Relaxed structures from a DFT study of these cases:
- an As vacancy with added 2 F near the interface of Al2O3 on cation-terminated In0.5Ga0.5As(001)
- an As vacancy near the interface of Al2O3 on cation-terminated In0.5Ga0.5As(001)

They can include metastable forms and reference structures, such as a clean host or a free molecule. Learned potentials proposed many of the starting structures, and made any amorphous part.

A periodic cell (Al58As47F2Ga28H2In28O98, net moment 1 μB), relaxed in r2SCAN:
263
Lattice="11.849 0 0 0 11.7451 0 0.4268 0.5867 31.418" pbc="T T T"
In 0.468 0.138 0.046
In 6.534 5.645 0.015
Ga 9.105 3.157 0.097
O 7.877 10.61 0.126
Ga 2.662 3.344 0.241
In 11.45 6.613 0.267
In 6.142 0.086 0.452
Ga 2.913 9.199 0.845
Ga 8.984 9.295 0.84
As 4.384 4.778 1.515
As 7.653 1.841 1.653
As 10.259 4.739 1.661
As 7.535 7.496 1.74
As 1.678 1.699 1.822
As 1.554 7.503 1.825
As 10.551 10.812 1.874
As 4.424 10.663 1.998
In 0.053 3.253 3.125
In 5.928 3.303 3.071
Ga 9.026 0.4 3.217
Ga 3.111 6.126 3.187
Ga 8.887 6.109 3.24
In 6.002 8.998 3.278
In 0.086 9.152 3.307
Ga 3.01 0.384 3.389
As 1.688 4.689 4.629
As 7.637 10.582 4.618
As 4.463 1.84 4.712
As 10.306 1.877 4.715
As 7.521 4.667 4.689
As 4.335 7.636 4.734
As 10.299 7.614 4.667
As 1.685 10.586 4.789
In 6.041 0.291 6.129
Ga 3.041 3.273 6.14
In 0.094 6.178 6.122
Ga 8.963 9.119 6.121
In 11.889 0.351 6.16
Ga 8.918 3.269 6.185
In 5.978 6.177 6.167
Ga 3.025 9.127 6.23
As 1.666 1.825 7.602
As 4.382 4.717 7.639
As 10.316 4.735 7.614
As 7.587 7.676 7.602
As 4.415 10.614 7.632
As 10.3 10.594 7.611
As 7.584 1.777 7.654
As 1.641 7.656 7.658
Ga 8.956 0.306 9.102
Ga 3.032 0.366 9.054
In 5.978 3.254 9.119
In 11.899 3.257 9.095
Ga 3.02 6.18 9.089
Ga 8.956 6.212 9.066
In 5.997 9.13 9.094
In 11.881 9.145 9.112
As 4.399 7.634 10.537
As 1.619 10.705 10.512
As 4.376 1.787 10.588
As 10.325 1.773 10.579
As 1.643 4.734 10.563
As 7.596 4.753 10.553
As 10.305 7.638 10.578
As 7.582 10.595 10.57
Ga 3.003 9.192 11.843
Ga 2.98 3.257 12.02
Ga 8.97 3.279 12.008
Ga 8.917 9.096 12.021
In 6.034 0.361 12.051
In 11.917 0.367 12.134
In 6.002 6.193 12.064
In 11.932 6.2 12.07
As 4.362 10.559 13.346
As 1.637 7.862 13.369
As 7.608 1.88 13.509
As 4.366 4.686 13.487
As 10.341 4.705 13.54
As 10.268 10.555 13.479
As 1.623 1.925 13.632
As 7.593 7.645 13.564
Ga 3.088 6.398 14.669
Ga 3 11.978 14.797
Ga 8.955 0.332 14.908
In 5.92 9.167 14.914
In 5.936 3.254 15.043
Ga 8.979 6.127 15.031
In 11.731 9.015 15.014
In 11.779 3.287 15.245
F 1.538 5.701 15.513
As 1.6 10.562 16.243
As 4.576 1.372 16.284
As 7.461 10.746 16.319
As 4.462 7.52 16.372
As 7.672 4.541 16.519
As 10.385 1.489 16.605
As 10.409 7.389 16.623
F 2.588 4.256 17.254
Ga 2.841 8.886 17.527
Ga 8.785 9.07 17.485
In 0.863 5.607 17.689
Ga 3.259 2.59 17.8
In 6.415 6.416 17.784
Ga 8.888 2.792 18.037
O 1.488 7.635 18.117
In 0.528 12.05 18.101
In 6.127 12.081 18.321
O 7.375 8.145 18.374
O 1.663 2.026 18.598
O 7.859 1.477 18.954
O 4.503 3.222 19.005
H 9.61 3.726 19.04
O 3.046 9.916 18.982
O 8.761 10.138 19.114
O 3.493 5.962 19.477
O 4.339 0.68 19.589
O 0.81 4.616 19.644
Al 0.924 8.245 19.65
O 5.827 10.296 19.706
Al 4.678 4.767 19.789
O 6.158 5.779 19.792
O 11.333 9.221 19.792
Al 7.259 9.277 19.754
Al 1.21 2.934 20.044
O 11.698 11.671 20.011
Al 10.179 10.632 20.129
Al 4.08 10.731 20.1
Al 4.443 2.186 20.625
O 11.845 7.031 20.621
Al 8.048 1.451 20.774
O 11.522 2.491 20.783
O 2.265 8.244 20.84
O 6.316 2.151 20.947
Al 3.184 6.778 20.941
O 9.618 0.505 21.107
O 2.658 2.916 21.066
Al 0.522 5.488 21.147
O 7.229 8.195 21.195
Al 6.253 6.685 21.348
O 4.822 3.997 21.403
Al 10.925 8.386 21.433
O 8.601 3.088 21.501
O 9.556 9.625 21.494
Al 11.469 0.833 21.633
O 3.226 10.574 21.749
Al 10.339 3.271 21.903
Al 6.751 3.666 21.929
O 2.179 5.62 21.91
O 7.396 11.893 21.944
O 4.606 6.927 21.965
O 11.002 4.91 22.141
O 4.344 1.133 22.196
Al 2.169 9.214 22.342
O 1.296 0.91 22.379
Al 3.119 4.069 22.419
O 6.982 5.424 22.362
O 9.853 7.4 22.489
Al 8.452 8.578 22.541
O 0.35 9.089 22.5
Al 6.03 1.053 22.633
Al 9.023 11.46 22.809
Al 2.896 12.025 22.837
O 10.897 11.458 23.049
O 11.059 2.324 23.22
O 6.556 2.682 23.381
Al 10.329 6.001 23.428
O 1.646 3.747 23.588
O 2.877 8.086 23.56
O 4.186 4.76 23.687
O 8.553 9.967 23.724
Al 1.103 2.053 23.777
Al 3.827 6.564 23.78
Al 11.869 10.257 23.819
O 8.877 1.164 23.942
O 7.588 7.689 23.861
Al 7.346 5.974 24.033
O 1.858 10.363 24.013
O 9.009 5.167 24.218
O 2.834 1.281 24.352
O 11.777 6.353 24.402
O 6.215 12.19 24.395
Al 7.377 1.763 24.614
Al 1.214 5.104 24.708
O 5.272 6.801 24.749
Al 10.355 1.673 24.874
Al 2.434 8.98 25.028
Al 8.181 8.935 25.134
O 12.13 1.45 25.216
Al 5.076 4.69 25.232
O 6.846 4.8 25.247
O 2.651 5.952 25.233
O 11.056 9.563 25.218
O 6.37 9.543 25.417
O 9.487 7.576 25.56
Al 8.581 4.138 25.702
Al 11.424 7.773 25.674
O 10.275 3.354 25.762
Al 3.724 1.48 25.875
Al 5.412 8.152 25.897
Al 6.102 11.223 25.873
O 4.655 3.05 25.956
O 7.864 2.524 26.075
O 1.274 8.322 26.157
O 3.745 8.775 26.169
O 9.78 0.5 26.267
O 1.063 4.311 26.294
O 4.6 11.824 26.551
O 8.616 9.708 26.714
Al 10.313 10.509 26.688
Al 0.767 1.059 26.832
O 4.559 5.376 26.904
Al 2.645 5.122 27.004
O 11.172 6.58 27.034
O 12.123 11.183 27.05
O 2.42 1.508 27.116
Al 11.447 3.675 27.076
Al 9.407 6.657 27.058
O 6.606 7.474 27.079
O 8.771 5.038 27.248
O 6.973 12.06 27.215
Al 8.492 1.274 27.363
Al 2.618 8.122 27.554
Al 4.882 3.68 27.723
O 11.575 2.081 27.86
O 1.944 6.477 27.959
Al 7.655 8.836 28.046
Al 5.626 6.34 28.12
O 3.126 3.83 28.2
O 10.844 9.461 28.209
Al 12.138 6.223 28.435
O 4.191 7.592 28.365
Al 5.432 12.133 28.355
O 4.935 2.116 28.472
O 8.854 2.668 28.539
O 6.305 4.62 28.458
O 8.889 7.462 28.475
O 6.089 9.714 28.451
Al 12.227 10.435 28.613
Al 8.048 4.221 28.713
O 11.773 4.512 28.671
O 1.978 9.543 28.663
Al 3.099 1.978 28.751
O 9.249 12.051 28.818
O 3.728 11.924 29.145
Al 10.556 1.442 29.214
Al 5.2 8.575 29.422
Al 10.017 8.483 29.462
O 8.46 9.503 29.531
O 6.18 7.115 29.744
O 11.46 7.195 29.672
Al 3.034 10.49 29.746
O 11.76 11.797 29.707
Al 8.08 11.162 29.782
O 6.529 12.043 29.831
O 1.739 2.159 29.915
Al 0.65 3.56 30.013
O 8.34 4.76 30.428
O 10.906 2.701 30.565
O 4.181 9.391 30.574
H 4.136 3.292 30.691
O 1.491 4.685 31.06
O 10.476 8.82 31.184
O 2.137 10.796 31.228

A periodic cell (Al58As47F2Ga28H2In28O98, charge -2, net moment 1 μB), relaxed in r2SCAN:
263
Lattice="11.849 0 0 0 11.7451 0 0.4268 0.5867 31.418" pbc="T T T"
In 0.459 0.144 0.045
In 6.609 5.54 0.007
Ga 9.147 3.145 0.078
O 7.896 10.626 0.119
Ga 2.661 3.436 0.328
In 11.422 6.61 0.299
In 6.157 0.093 0.447
Ga 2.906 9.204 0.862
Ga 8.967 9.295 0.887
As 7.62 1.897 1.644
As 4.267 4.953 1.56
As 10.214 4.755 1.689
As 1.635 1.733 1.83
As 7.455 7.577 1.764
As 1.492 7.558 1.863
As 10.517 10.861 1.879
As 4.404 10.703 1.998
In 5.855 3.417 2.998
Ga 8.971 0.444 3.22
In 11.868 3.292 3.152
Ga 8.818 6.185 3.235
Ga 2.988 6.154 3.262
In 5.983 9.065 3.326
In 11.889 9.218 3.33
Ga 2.981 0.432 3.39
As 4.433 1.918 4.692
As 10.256 1.916 4.727
As 1.594 4.733 4.714
As 7.468 4.714 4.68
As 10.252 7.671 4.684
As 7.592 10.66 4.671
As 4.277 7.694 4.753
As 1.658 10.639 4.807
In 5.989 0.382 6.147
Ga 8.922 9.177 6.142
In 11.852 0.401 6.172
Ga 3.005 3.317 6.158
Ga 8.864 3.321 6.186
In 5.93 6.228 6.165
In 11.867 6.245 6.174
Ga 2.991 9.175 6.257
As 1.629 1.874 7.62
As 10.255 4.78 7.64
As 7.546 7.719 7.613
As 10.266 10.645 7.634
As 4.374 10.68 7.647
As 7.54 1.842 7.683
As 4.346 4.767 7.657
As 1.595 7.714 7.692
Ga 2.991 0.42 9.076
Ga 8.926 0.368 9.121
In 11.864 3.314 9.112
Ga 2.977 6.224 9.11
Ga 8.911 6.26 9.089
In 5.961 9.188 9.095
In 5.938 3.317 9.155
In 11.844 9.207 9.152
As 4.361 7.692 10.537
As 1.569 10.789 10.541
As 4.33 1.839 10.613
As 10.297 1.832 10.603
As 1.611 4.774 10.595
As 7.574 4.8 10.58
As 10.277 7.675 10.599
As 7.55 10.647 10.575
Ga 2.961 9.259 11.832
Ga 8.89 9.147 12.024
In 6.002 0.413 12.06
Ga 2.92 3.276 12.077
Ga 8.965 3.345 12.051
In 11.894 6.229 12.115
In 5.976 6.252 12.055
In 11.9 0.474 12.199
As 4.317 10.616 13.343
As 1.622 7.923 13.357
As 7.593 1.916 13.516
As 4.372 4.717 13.467
As 10.251 10.598 13.473
As 10.339 4.722 13.607
As 7.552 7.707 13.556
As 1.541 2.035 13.75
Ga 3.14 6.473 14.607
Ga 2.944 0.286 14.798
Ga 8.932 0.353 14.911
In 5.881 9.229 14.906
In 5.925 3.291 15.05
Ga 8.968 6.209 15.021
In 11.696 9.051 15.022
F 1.64 5.788 15.457
In 11.773 3.53 15.552
As 4.581 1.374 16.266
As 4.477 7.547 16.348
As 1.597 10.561 16.264
As 7.424 10.779 16.312
As 7.682 4.561 16.515
As 10.364 1.503 16.568
As 10.367 7.454 16.642
F 2.768 4.302 17.239
Ga 8.745 9.096 17.439
Ga 2.805 8.822 17.517
In 0.841 5.447 17.596
Ga 3.286 2.599 17.779
In 6.404 6.417 17.772
Ga 8.887 2.767 18.027
In 0.48 0.346 18.061
O 1.474 7.533 18.102
In 6.119 12.072 18.313
O 7.357 8.149 18.362
O 1.681 2.037 18.576
O 7.857 1.456 18.957
O 4.532 3.175 19.022
H 9.595 3.702 19.044
O 3.095 9.825 18.977
O 8.773 10.12 19.111
O 3.556 5.936 19.483
O 4.334 0.637 19.588
Al 0.913 8.152 19.627
O 0.864 4.589 19.665
Al 7.274 9.261 19.749
O 5.847 10.282 19.727
Al 4.724 4.728 19.786
O 6.201 5.744 19.79
O 11.353 9.173 19.802
Al 1.242 2.912 20.045
O 11.716 11.634 19.992
Al 10.203 10.591 20.111
Al 4.093 10.683 20.086
Al 4.454 2.14 20.622
O 11.841 6.983 20.645
Al 8.068 1.413 20.765
O 11.549 2.453 20.771
O 2.257 8.187 20.831
Al 3.216 6.747 20.935
O 6.33 2.104 20.953
O 9.642 0.474 21.1
O 2.686 2.875 21.078
Al 0.557 5.45 21.153
O 7.254 8.167 21.189
Al 6.279 6.655 21.34
O 4.853 3.964 21.407
Al 10.945 8.357 21.438
O 8.62 3.051 21.498
O 9.576 9.604 21.498
Al 11.492 0.793 21.614
O 3.235 10.526 21.74
Al 10.363 3.232 21.889
Al 6.766 3.628 21.924
O 2.218 5.592 21.92
O 7.422 11.85 21.936
O 4.635 6.909 21.968
O 11.033 4.867 22.143
O 4.364 1.079 22.193
Al 2.178 9.168 22.324
O 1.318 0.868 22.369
Al 3.151 4.038 22.42
O 7.007 5.389 22.352
O 9.869 7.37 22.494
Al 8.469 8.546 22.538
O 0.366 9.053 22.513
Al 6.053 1.012 22.617
Al 9.049 11.413 22.792
Al 2.914 11.977 22.834
O 10.921 11.422 23.044
O 11.086 2.285 23.206
O 6.578 2.642 23.375
Al 10.363 5.967 23.417
O 1.671 3.713 23.586
O 2.89 8.056 23.556
O 4.212 4.734 23.687
O 8.569 9.929 23.725
Al 1.129 2.015 23.764
Al 3.844 6.535 23.773
Al 11.891 10.228 23.825
O 8.903 1.124 23.924
O 7.601 7.651 23.855
Al 7.391 5.932 24.015
O 1.88 10.339 24.013
O 9.043 5.123 24.192
O 2.859 1.254 24.34
O 11.803 6.317 24.402
O 6.241 12.147 24.379
Al 7.402 1.719 24.596
Al 1.24 5.066 24.711
O 5.272 6.769 24.767
Al 10.386 1.626 24.852
Al 2.454 8.954 25.024
Al 8.194 8.894 25.134
O 12.159 1.393 25.197
Al 5.102 4.691 25.238
O 6.877 4.774 25.233
O 2.674 5.917 25.238
O 11.076 9.528 25.22
O 6.38 9.504 25.411
O 9.508 7.536 25.55
O 10.311 3.309 25.735
Al 8.618 4.094 25.673
Al 11.448 7.739 25.674
Al 3.748 1.463 25.866
O 4.681 3.034 25.949
Al 5.421 8.12 25.914
Al 6.114 11.186 25.859
O 7.893 2.485 26.052
O 1.295 8.291 26.149
O 3.758 8.759 26.169
O 9.805 12.194 26.239
O 1.085 4.277 26.294
O 4.617 11.8 26.531
O 8.63 9.668 26.711
Al 10.331 10.467 26.694
Al 0.793 1.02 26.821
O 4.589 5.352 26.92
Al 2.667 5.096 27.015
O 11.198 6.566 27.045
O 12.145 11.146 27.049
O 2.443 1.485 27.103
Al 11.465 3.641 27.071
Al 9.432 6.632 27.058
O 6.632 7.442 27.073
O 8.827 4.998 27.205
O 6.99 12.022 27.193
Al 8.523 1.211 27.331
Al 2.634 8.098 27.56
Al 4.918 3.65 27.721
O 11.603 2.045 27.838
O 1.955 6.451 27.964
Al 5.671 6.307 28.136
Al 7.658 8.803 28.051
O 3.157 3.801 28.195
O 10.853 9.437 28.22
Al 5.449 12.094 28.348
O 6.371 4.569 28.425
O 4.207 7.569 28.357
O 6.082 9.682 28.444
O 4.955 2.082 28.462
O 8.941 2.6 28.47
Al 12.149 6.2 28.459
O 8.906 7.438 28.468
Al 12.236 10.414 28.624
Al 3.119 1.953 28.744
Al 8.127 4.156 28.658
O 11.794 4.481 28.663
O 1.987 9.516 28.667
O 9.271 11.996 28.792
O 3.745 11.889 29.126
Al 10.556 1.43 29.188
Al 5.21 8.538 29.439
Al 10.015 8.463 29.479
O 8.453 9.476 29.531
O 6.199 7.085 29.737
O 11.469 7.186 29.689
O 11.768 11.781 29.699
Al 3.045 10.467 29.75
Al 8.099 11.14 29.784
O 6.548 12.021 29.817
O 1.762 2.136 29.899
Al 0.676 3.536 30.016
O 8.546 4.692 30.288
O 10.944 2.657 30.56
O 4.181 9.364 30.585
H 4.115 3.349 30.767
O 1.476 4.691 31.054
O 10.448 8.812 31.205
O 2.144 10.804 31.221

A periodic cell (Al58As47F2Ga28H2In28O98, charge +1), relaxed in r2SCAN:
263
Lattice="11.849 0 0 0 11.7451 0 0.4268 0.5867 31.418" pbc="T T T"
In 6.528 5.653 0.012
In 0.484 0.122 0.061
Ga 9.099 3.154 0.098
O 7.896 10.609 0.142
Ga 2.675 3.335 0.247
In 11.446 6.615 0.272
In 6.151 0.073 0.474
Ga 2.92 9.172 0.845
Ga 8.995 9.289 0.858
As 4.403 4.757 1.522
As 7.67 1.826 1.665
As 10.274 4.723 1.663
As 7.552 7.48 1.748
As 1.705 1.68 1.828
As 1.566 7.475 1.833
As 10.574 10.793 1.888
As 4.435 10.63 2.004
In 0.071 3.231 3.122
In 5.947 3.284 3.082
Ga 9.049 0.381 3.228
Ga 3.13 6.096 3.195
Ga 8.906 6.087 3.245
In 6.02 8.975 3.286
In 0.108 9.127 3.319
Ga 3.031 0.356 3.396
As 1.717 4.645 4.639
As 7.666 10.549 4.627
As 4.492 1.805 4.722
As 10.339 1.85 4.723
As 7.55 4.64 4.701
As 4.364 7.601 4.743
As 10.323 7.584 4.68
As 1.714 10.555 4.801
In 6.074 0.255 6.136
In 0.13 6.144 6.119
Ga 8.988 9.086 6.137
In 11.919 0.319 6.169
Ga 3.067 3.222 6.158
Ga 8.952 3.239 6.189
In 6.011 6.148 6.177
Ga 3.058 9.09 6.236
As 1.705 1.759 7.639
As 4.415 4.677 7.644
As 10.365 4.695 7.618
As 7.62 7.637 7.631
As 4.456 10.566 7.644
As 10.337 10.557 7.625
As 7.628 1.735 7.658
As 1.68 7.612 7.662
Ga 3.074 0.283 9.09
Ga 9 0.272 9.114
In 6.015 3.209 9.105
In 11.937 3.212 9.106
Ga 3.058 6.135 9.093
Ga 9.016 6.169 9.068
In 6.02 9.085 9.121
In 11.923 9.099 9.11
As 7.658 4.69 10.533
As 10.376 1.731 10.609
As 4.415 1.751 10.591
As 1.688 4.692 10.578
As 4.427 7.567 10.572
As 10.372 7.588 10.591
As 1.684 10.581 10.565
As 7.625 10.554 10.579
In 6.069 0.325 12.037
Ga 3.043 3.232 12.026
Ga 9.005 3.242 12.021
In 6.088 6.137 12.031
Ga 3.004 9.026 11.961
Ga 8.984 9.061 12.005
In 0.164 0.321 12.116
In 11.979 6.135 12.095
As 4.381 10.514 13.328
As 10.382 10.495 13.447
As 7.642 1.833 13.521
As 4.488 4.625 13.489
As 7.666 7.591 13.529
As 1.717 1.877 13.645
As 10.356 4.683 13.568
As 1.671 7.65 13.595
Ga 9.063 0.29 14.819
Ga 3.338 6.296 14.813
In 6.016 9.163 14.804
Ga 3.05 11.901 14.823
In 11.752 3.141 15.149
In 6.011 3.22 15.097
Ga 9.059 6.172 15.081
In 11.706 8.941 15.096
As 7.645 10.629 16.167
As 4.682 1.261 16.305
F 2.732 5.194 16.332
As 1.565 10.584 16.263
As 4.595 7.653 16.386
As 7.72 4.562 16.547
As 10.344 1.488 16.579
F 0.356 4.472 16.816
As 10.439 7.357 16.76
Ga 2.897 8.98 17.49
Ga 8.845 9.035 17.507
In 6.484 6.465 17.776
Ga 8.928 2.854 18.042
In 0.411 0.358 18.074
In 1.618 5.61 18.061
O 1.545 7.694 18.108
In 6.475 11.939 18.094
Ga 3.453 1.877 18.181
O 7.386 8.204 18.422
O 1.643 2.033 18.6
O 7.9 1.516 18.952
O 4.393 3.245 19.002
O 3.181 9.93 18.967
H 9.692 3.717 19.068
O 8.743 10.231 19.081
O 3.341 5.896 19.432
O 4.066 0.801 19.632
Al 0.88 8.271 19.623
O 0.832 4.592 19.702
O 5.888 10.498 19.685
Al 4.643 4.759 19.773
O 6.045 5.85 19.761
O 11.301 9.24 19.767
Al 7.268 9.358 19.776
O 11.678 11.689 20.016
Al 1.203 2.899 20.084
Al 10.156 10.668 20.13
Al 4.097 10.819 20.101
O 11.834 7.033 20.592
Al 4.42 2.248 20.727
Al 8.02 1.469 20.776
O 11.499 2.504 20.798
O 2.24 8.268 20.796
O 6.288 2.182 20.945
Al 3.121 6.79 20.943
O 9.594 0.526 21.118
O 2.634 2.921 21.128
Al 0.47 5.494 21.182
O 7.166 8.252 21.2
Al 6.218 6.719 21.335
O 4.783 4.034 21.401
Al 10.899 8.394 21.412
O 9.514 9.615 21.447
O 8.574 3.105 21.511
Al 11.447 0.846 21.65
O 3.231 10.585 21.736
Al 10.312 3.279 21.923
Al 6.759 3.682 21.947
O 2.139 5.639 21.915
O 4.558 6.918 21.909
O 7.38 11.916 21.954
O 4.346 1.116 22.217
O 10.955 4.925 22.158
O 6.947 5.455 22.347
Al 2.157 9.231 22.316
O 1.28 0.917 22.385
Al 3.067 4.097 22.455
O 9.834 7.414 22.472
Al 8.432 8.598 22.534
O 0.335 9.103 22.469
Al 6.024 1.053 22.672
Al 9.003 11.496 22.827
Al 2.874 12.015 22.854
O 10.877 11.457 23.037
O 11.043 2.324 23.226
O 6.535 2.694 23.392
Al 10.281 6.031 23.453
O 2.86 8.092 23.53
O 1.611 3.767 23.604
O 4.165 4.766 23.698
O 8.553 9.986 23.712
Al 1.09 2.06 23.79
Al 3.801 6.57 23.813
Al 11.853 10.259 23.805
O 7.591 7.712 23.855
O 8.864 1.194 23.952
Al 7.267 6.011 24.046
O 1.853 10.373 23.982
O 8.957 5.191 24.219
O 6.215 0.456 24.416
O 2.819 1.286 24.359
O 11.752 6.369 24.399
Al 7.363 1.783 24.638
Al 1.181 5.126 24.729
O 5.295 6.838 24.695
Al 10.34 1.697 24.898
Al 2.427 8.987 25.008
Al 8.186 8.953 25.129
O 12.117 1.462 25.225
Al 5.06 4.623 25.233
O 6.813 4.796 25.241
O 2.627 5.978 25.223
O 11.05 9.578 25.21
O 6.376 9.558 25.409
O 9.489 7.587 25.552
Al 8.562 4.161 25.705
Al 11.416 7.79 25.68
O 10.268 3.383 25.764
Al 3.711 1.455 25.891
Al 5.418 8.167 25.882
Al 6.104 11.227 25.895
O 4.651 3.014 25.962
O 7.859 2.546 26.088
O 1.269 8.337 26.141
O 3.743 8.771 26.138
O 9.768 0.518 26.273
O 1.056 4.322 26.306
O 4.592 11.806 26.559
O 8.617 9.722 26.708
Al 10.31 10.525 26.693
Al 0.757 1.066 26.841
O 4.547 5.363 26.872
Al 2.639 5.124 27.015
O 11.168 6.588 27.034
O 12.114 11.189 27.048
O 2.412 1.502 27.129
Al 11.436 3.687 27.092
Al 9.401 6.67 27.056
O 6.609 7.473 27.055
O 8.752 5.058 27.248
O 6.969 12.076 27.227
Al 8.487 1.292 27.385
Al 2.618 8.128 27.539
Al 4.876 3.672 27.733
O 11.564 2.088 27.863
O 1.939 6.487 27.951
Al 7.654 8.849 28.043
Al 5.625 6.34 28.098
O 3.124 3.831 28.201
O 10.842 9.464 28.204
O 4.195 7.589 28.334
O 6.29 4.625 28.449
Al 12.134 6.231 28.439
O 6.077 9.715 28.428
Al 5.434 12.126 28.378
O 4.93 2.11 28.48
O 8.834 2.685 28.544
O 8.885 7.476 28.47
O 1.983 9.544 28.648
Al 12.231 10.432 28.609
Al 8.035 4.234 28.718
O 11.775 4.519 28.683
Al 3.097 1.97 28.765
O 9.257 12.066 28.83
Al 10.58 1.431 29.233
O 3.727 11.919 29.159
Al 5.198 8.57 29.405
Al 10.014 8.491 29.464
O 8.455 9.514 29.526
O 6.18 7.114 29.726
O 11.458 7.204 29.674
Al 3.034 10.48 29.749
O 11.775 11.79 29.709
Al 8.096 11.173 29.802
O 6.534 12.032 29.847
O 1.732 2.155 29.918
Al 0.651 3.562 30.028
O 8.332 4.766 30.432
O 10.906 2.7 30.569
O 4.18 9.373 30.564
H 4.136 3.283 30.683
O 1.503 4.678 31.072
O 10.476 8.824 31.184
O 2.138 10.772 31.233
